Calculated properties

calcite-type gallium borate in R-3c was studied in hybrid DFT (HSE06), where its calculated minimum direct energy gap equals 6.26 eV.
Within DFT (r2SCAN), CaEuB12O8N8 in C2 (temperature: 300) (remark: without scattering by spins) is found to have a largest eigenvalue of κ_lat (r2SCAN, phonon BTE, T = 300 K) of 17.21 W/(m K), an isotopically pure average lattice thermal conductivity at 300 K (r2SCAN, BTE) of 10.18 W/(m K), a κ_lat along the a axis at 300 K from the phonon Boltzmann equation in r2SCAN of 4.23 W/(m K), a b-axis lattice thermal conductivity at 300 K from the Boltzmann transport equation with r2SCAN of 17.21 W/(m K) and a κ_ph ∥ c (300 K, BTE, r2SCAN) of 2.07 W/(m K).
Within DFT-PBEsol, Ca5Tm10H4O10F16 in P-3m1 is found to have a mean atomic volume of 12.4 Å3/atom.
Rb2KBi2ScS6 in P-3m1 was studied in r²SCAN+rVV10, where its shear modulus equals 28 GPa and its Young modulus equals 70 GPa.
Within HSE06, on the structure from r²SCAN+rVV10, of the electrons alone, at long wavelengths, germanium diselenide in P21/c is found to have an optical birefringence from the HSE06 hybrid functional of 0.290 and a refractive index from the HSE06 hybrid functional of 2.451. Experimentally, GeSe2 (phase not stated) has a refractive index of 2.65 (at 589 nm, least principal value).
Within DFT (r2SCAN), the (1 0 0) ordered Hf0.5Ti0.5O2 surface in I41/amd is found to have an E_vac − E_VBM of 7.40 eV.
Within DFT (r2SCAN), PtVB5As2P4O26 in P2 is found to have a shear modulus of 36 GPa and a Young modulus of 89 GPa.
HfZrCu in P4/nmm was studied in DFT (r2SCAN), where its density equals 9.75 g/cc, its E_compound − E_competing phases equals 0 meV/atom, its cohesive energy per atom equals 5.46 eV atom⁻¹ and its N(E_F) equals 0.47 per eV per atom.
Within Boltzmann equation in the hybrid HSE06, silver zinc tin sulfide in I-42m is found to have an off-diagonal fraction κ_OD/κ_L at 300 K from phonon Boltzmann transport at the HSE06 level of 5.80 %, a lattice thermal conductivity anisotropy κ_max/κ_min at 300 K (HSE06) of 1.3, a HSE06 lattice thermal conductivity along the least conductive direction at 300 K of 1.73 W/(m K), an average frequency-normalised phonon broadening at 300 K at the HSE06 level of 3.3 % and a mean phonon thermal conductivity at 300 K from Boltzmann transport with the HSE06 hybrid functional of 2.11 W/(m K).
Within DFT (r2SCAN), YGe3 in Cmmm is found to have a mean atomic volume of 20.7 Å3/atom.
CsTi2SbO6 in P-3 was studied in DFT (r2SCAN), where its heat of formation equals -2.64 eV atom⁻¹.
GaN in R3m was studied in hybrid DFT (HSE06), where its lattice thermal conductivity κ_a at 300 K (Boltzmann transport, HSE06 hybrid functional) equals 194.04 W/(m K), its HSE06 phonon thermal conductivity in the b direction at 300 K from Boltzmann transport theory equals 194.04 W/(m K), its HSE06 κ_ph(300 K) along the crystallographic c axis from the Peierls–Boltzmann equation equals 184.78 W/(m K), its phonon mean free path at 50% cumulative lattice thermal conductivity at 300 K (BTE, HSE06) equals 314.8 nm, its κ_L,avg (300 K, isotopically pure, BTE, HSE06) equals 261.63 W/(m K) and its relative weight of the four-phonon channel in the scattering of phonons that carry heat, from HSE06-based Boltzmann transport at 300 K equals 5.2 %. In the lab, GaN (P63mc) shows a thermal conductivity of 2 W/(cm K) (single crystal, 1e+18 carriers per cm³, in the basal plane, 298 K, n-type, laser flash) and a thermal conductivity of 200 W/(m K) (along c).
Li12Al3Si4 in I-43d was studied in r²SCAN, from the Fermi surface, where its direction-averaged plasma frequency equals 2.74 eV.
Within r²SCAN, from the optical spectrum, Ca3Al4 in Immm is found to have an intraband plasma frequency of 4.51 eV.
YLF (lithium yttrium fluoride) (temperature: 300) was studied in Boltzmann equation in PET-MAD, on a structure that the potential relaxed and DFT didn't, where its average κ_L at 300 K (MLIP, BTE) equals 5.69 W/(m K), its lattice thermal conductivity along the most conductive direction at 300 K from the Boltzmann transport equation with a machine-learned potential equals 6.53 W/(m K), its Boltzmann-transport lattice thermal conductivity κ_l along the poorest-conducting direction at 300 K from a machine-learned force field equals 5.27 W/(m K), its lattice thermal conductivity anisotropy ratio κ_max/κ_min at 300 K (BTE, machine-learned potential) equals 1.24, its MLIP-BTE average κ_lat at 300 K with no isotope scattering equals 5.71 W/(m K) and its mean relative phonon linewidth at 300 K (BTE, machine-learning potential) equals 2.11 %. When it is measured, the thermal conductivity is 6 W/(m K) (single crystal).
Pb2Be4O7 in P63mc was studied in DFT-PBEsol, where its bulk modulus equals 166 GPa.
InSiAs in Imm2 (temperature: 300) was studied in hybrid DFT (HSE06), where its HSE06 κ_ph(300 K) along the crystallographic c axis from the Peierls–Boltzmann equation equals 17.87 W/(m K).
BeP2 in C2/c was studied in DD-r²SCANH, where its calculated E_g equals 1.61 eV.
Within hybrid DFT (HSE06), CsB2AsO6 in Pna21 is found to have a calculated E_g of 6.38 eV.
Ca4ZrIr in P4/nmm was studied in DFT-PBEsol, where its bulk modulus equals 28 GPa.
Cs2NaP3O6S3 in P213 was studied in DFT (r2SCAN), where its shear modulus equals 8 GPa and its Young modulus equals 21 GPa.
CuNiO2 in I41/amd was studied in HSEsol, where its mean atomic volume equals 9.2 Å3/atom.
La6Y5ScO18 in P21/c was studied in DFT (r2SCAN), where its heat of formation equals -3.77 eV atom⁻¹.
Within DFT (r2SCAN), Ti2TaWN4 in P-6m2 (remark: the magnetic order is undecided) is found to have a maximum magnetic moment on an individual atom of 0.20 μ_B, a spontaneous magnetization of 0.13 T, a Fermi-level spin polarization magnitude of 69 % and an energy of the lowest non-ferromagnetic order relative to the ferromagnetic state of 0.0 meV per magnetic atom.
Within DFT (r2SCAN), Li4Zr3S8 in R-3m is found to have a high-frequency dielectric constant ε_∞ of 6.36, a wavenumber of the lowest optical phonon at the Γ point of 57 cm⁻¹, a frequency of the highest optical mode at the Γ point (LO–TO splitting included) of 486 cm⁻¹, a lowest IR-active phonon frequency of 62 cm⁻¹ and a birefringence in the static limit of 3.60.
GaS in P2/m was studied in DFT (r2SCAN), where its heat of formation equals -0.74 eV atom⁻¹. Experimentally, GaS (P63/mmc) has a formation enthalpy of -46.4 kcal/mol, or -1.01 eV/atom (298 K, combustion calorimetry).
Ac3AsSe2 in Immm was studied in r²SCAN+rVV10, where its density equals 7.96 g/cc, its E_compound − E_competing phases equals 3 meV/atom, its cohesive energy per atom equals 5.40 eV atom⁻¹ and its N(E_F) equals 0.41 per eV per atom.
Within DFT (r2SCAN), MgSi2O5 in P2/c is found to have a heat of formation of -3.00 eV atom⁻¹.
Within a photodiode's simulation (drift-diffusion, with HSE06's gap and carriers and r²SCAN's spectrum), CsZnInAs2 in Pnma (wavelength: 940, thickness: 600, diameter: 5, bias: 1.2, gap: HSE06, bands: hse06) is found to have a photodiode 3 dB bandwidth of 55.49 GHz, a photodiode quantum efficiency (QE) at 940 nm of 84 %, a bandwidth × quantum efficiency of 46.48 GHz and a saturation current density J_sat of 21074.3 A/cm².
PrDyBiO4Cl in P4mm was studied in hybrid DFT (HSE06) (remark: 4f levels left out), where its calculated E_g equals 2.96 eV.
Mg2Ti6Zn in I4/mmm was studied in DFT (LDA), where its mean atomic volume equals 16.7 Å3/atom.
Pb3O4 in P42/mbc was studied in hybrid DFT (HSE06), where its calculated E_g equals 2.08 eV. As measured, Pb3O4 (P42/mbc) has a band gap of 2.1 eV (n-type).